Computed values

Formula  Space group  Case  Theory  Remark  Result  measured
Cr1 Pt5  Pm, no. 6  -  vdW-DF-C09  -  density of states within about 0.4 eV of the Fermi level 1.264 states/eV per atom; largest spin moment on one atom 2.581 μB  -
VAg2  Cmcm  -  r2SCAN  -  density of states within about 0.4 eV of the Fermi level 0.697 states/eV per atom; largest spin moment on one atom 2.434 μB  -
Ir5 Pd2 Rh1 Zr8  Cm, no. 8  -  HISS  -  density of states within about 0.4 eV of the Fermi level 0.532 states/eV per atom  -
ScV2B6  P6/mmm  P6/mmm order with 42% unlike pairs  PBEsol  -  density of states within about 0.4 eV of the Fermi level 0.296 states/eV per atom; shear modulus (Hill average) 250.9 GPa; Young's modulus (Hill average) 569.9 GPa; elastic constant C11 651.7 GPa; elastic constant C12 85.91 GPa; elastic constant C13 112.4 GPa  -
ordered TaCo6Al0.5Ga0.5  I4/mmm, no. 139  -  MVS  -  density of states within about 0.4 eV of the Fermi level 1.047 states/eV per atom; spin polarisation near the Fermi level -78.75 %; largest spin moment on one atom 1.643 μB  -
epsilon-cobalt  P4_132, no. 213  (001)-plane biaxial strain: -1.2%  HISS  -  density of states within about 0.4 eV of the Fermi level 0.246 states/eV per atom; spin polarisation near the Fermi level -30.45 %; largest spin moment on one atom 2.032 μB  unstrained Co (phase not stated): ordered moment = 1.71 μB (for Co, spin moment, 3d plus 4s, neutron diffraction)
Mo1 Nb3 Se2 Te6  P3m1, no. 156  -  LDA  -  density of states within about 0.4 eV of the Fermi level 0.674 states/eV per atom  -
ordered Hf1.5Ti0.5CS  P3m1, no. 156  -  r2SCAN  -  density of states within about 0.4 eV of the Fermi level 0.232 states/eV per atom  -
Hf4 Mg1 Ni6 Ti1  Imm2, no. 44  (001)-plane biaxial strain: +0.5%  r2SCAN  -  density of states within about 0.4 eV of the Fermi level 0.706 states/eV per atom; energy relative to the unstrained cell 0.395 meV/atom; mean in-plane stress, positive in tension 0.971 GPa  -
Pt6 Ta7  R-3m, no. 166  -0.5% [11-20] uniaxial strain  r2SCAN  -  density of states within about 0.4 eV of the Fermi level 0.654 states/eV per atom; energy relative to the unstrained cell 0.549 meV/atom; uniaxial stress, positive in tension -2.126 GPa  -
Al1 Gd3  P4mm, no. 99  -  PBEsol+U  not the ground state  density of states within about 0.4 eV of the Fermi level 0.999 states/eV per atom; largest spin moment on one atom 7.082 μB  -
Au4 Ti1  Pnma, no. 62  (001) plane strained biaxially by +1.5%, remaining dimensions unchanged  r2SCAN  -  density of states within about 0.4 eV of the Fermi level 0.446 states/eV per atom; mean in-plane stress, positive in tension 4.788 GPa  -
Ta4V6GeSi  P-3m1  +1% biaxial strain in the (0001) plane  r2SCAN  -  density of states within about 0.4 eV of the Fermi level 1.052 states/eV per atom; energy relative to the unstrained cell 2.701 meV/atom; mean in-plane stress, positive in tension 2.520 GPa  -
Al5 Co6 Ti1  Cmmm, no. 65  -  AM05  -  density of states within about 0.4 eV of the Fermi level 0.609 states/eV per atom  -
Ag2 Cd1 Se4 Sn1  Ama2, no. 40  -  r2SCAN  -  density of states within about 0.4 eV of the Fermi level 0.317 states/eV per atom; energy relative to the I-42m order 88.18 meV/atom  -
Ge5 Rh10 Ti1  Pm, no. 6  -  r2SCAN  -  density of states within about 0.4 eV of the Fermi level 0.479 states/eV per atom  -
Cu15 Ni1  P-6m2, no. 187  -  LDA  -  density of states within about 0.4 eV of the Fermi level 0.391 states/eV per atom  -
Ge2 Hf2 Pd4 Si2 Zr1  Immm, no. 71  keeping the Hf2ZrNi4Ge2Si2 lattice  PBEsol  -  density of states within about 0.4 eV of the Fermi level 0.263 states/eV per atom; shear modulus (Hill average) 127.9 GPa; Young's modulus (Hill average) 336.8 GPa; Poisson's ratio (Hill average) 0.317; longitudinal speed of sound in a polycrystal 6.437 km/s; transverse speed of sound in a polycrystal 3.335 km/s  -
PdRu6Sn4  P3m1  -  PBEsol  -  density of states within about 0.4 eV of the Fermi level 1.002 states/eV per atom; spin polarisation near the Fermi level -5.05 %; largest spin moment on one atom 0.529 μB  -
Co1 Cu2 Ni3  P-3m1, no. 164  -  PBEsol  -  density of states within about 0.4 eV of the Fermi level 1.102 states/eV per atom; spin polarisation near the Fermi level -63.01 %; shear modulus (Hill average) 89.62 GPa; Young's modulus (Hill average) 235.0 GPa; elastic constant C11 365.5 GPa; elastic constant C12 147.0 GPa  -
In1 Pd2 Pt3  Fddd, no. 70  at 10 GPa  r2SCAN  -  density of states within about 0.4 eV of the Fermi level 0.757 states/eV per atom  -
Co6 Nb6 Ta1  R-3m, no. 166  (10-10)-plane biaxial strain: -1.5%  PBEsol  -  density of states within about 0.4 eV of the Fermi level 1.020 states/eV per atom; energy relative to the unstrained cell 9.394 meV/atom; mean in-plane stress, positive in tension -7.126 GPa  -
In2 Sn2 Te5  P3m1, no. 156  P3m1 ordered phase, 21% dissimilar pairs  rMS-RPBEl  -  density of states within about 0.4 eV of the Fermi level 0.362 states/eV per atom  -
Ni2In  Pnma  -  optPBE-vdW  -  density of states within about 0.4 eV of the Fermi level 0.762 states/eV per atom  -
Ag2 Al2 Ge1 Ta1  I4/mmm, no. 139  keeping the TaNi2Al2Ge lattice  MS0  -  density of states within about 0.4 eV of the Fermi level 0.452 states/eV per atom  -
Al3 Co2 Cu1  I4/mmm, no. 139  +2.25% shear, axes [100] and [001]  r2SCAN  -  density of states within about 0.4 eV of the Fermi level 0.472 states/eV per atom; energy relative to the unstrained cell 2.700 meV/atom; shear stress 3.248 GPa  -
Hg2 S1 Sn1 Te2  C2/m, no. 12  -  r2SCAN  -  density of states within about 0.4 eV of the Fermi level 0.289 states/eV per atom  -
Cu2GeSe3 (copper germanium selenide)  Cm, no. 8  -  vdW-DF3-opt2  -  density of states within about 0.4 eV of the Fermi level 0.431 states/eV per atom  -
Co1 Fe4 Se8  C2/m, no. 12  -  r2SCAN  -  density of states within about 0.4 eV of the Fermi level 0.571 states/eV per atom; spin polarisation near the Fermi level -5.37 %; largest spin moment on one atom 2.962 μB  -
Al1 Ti6 W5  Immm, no. 71  +3% [100] uniaxial strain  r2SCAN  -  density of states within about 0.4 eV of the Fermi level 1.054 states/eV per atom; energy relative to the unstrained cell 7.609 meV/atom; uniaxial stress, positive in tension 5.294 GPa  -
Ag4IrNiAl6  P4mm  -  HISS  -  density of states within about 0.4 eV of the Fermi level 0.229 states/eV per atom  -
Al8 Co1 Pt2 Ru5  I4/mmm, no. 139  -  PBEsol  -  density of states within about 0.4 eV of the Fermi level 0.518 states/eV per atom  -